Calculated properties

compound, case, method, remark, result
"substrate-free HfO2 film 5 cation layers thick, cut parallel to the (111) plane of the monoclinic P21/c crystal", with 1 H2O taken up on each face per 49 Å² cell, r2SCAN+rVV10, not checked against measurements, avg. bond length of surface O (CN = 2) 2.01 Å; mean Bader charge q_B of μ_2-O at the surface -1.28 e; avg. bond length of surface O (CN = 3) 2.13 Å; mean Bader charge q_B of μ_3-O at the surface -1.32 e; avg. bond length of surface O (CN = 4) 2.20 Å; mean Bader charge q_B of μ_4-O at the surface -1.34 e
antipolar Pbca Hf0.5Zr0.5O2 (100) slab in vacuum (3 cation layers), "indexed on a 10.0 × 5.2 × 5.1 Å cell, Hf and Zr in alternate planes, bare", r2SCAN+rVV10, not checked against measurements; it may have no barrier to the lower form; only metastable, average bond length d_avg of O coordinated to 2 metal atoms at the surface with lower E_vac 1.98 Å; Bader charge averaged over O sites bound to 2 cations on the face of lower vacuum level -1.23 e; average bond length d_avg of O coordinated to 4 metal atoms at the surface with lower E_vac 2.23 Å; Bader charge averaged over O sites bound to 4 cations on the face of lower vacuum level -1.37 e
"substrate-free ZrO2 film 5 cation layers thick, cut parallel to the (-111) plane of the monoclinic P21/c crystal", bare, r2SCAN+rVV10, not checked against measurements, avg. bond length of surface O (CN = 2) 1.98 Å; mean Bader charge q_B of μ_2-O at the surface -1.21 e; avg. bond length of surface O (CN = 3) 2.15 Å; mean Bader charge q_B of μ_3-O at the surface -1.34 e; avg. bond length of surface O (CN = 4) 2.20 Å; mean Bader charge q_B of μ_4-O at the surface -1.37 e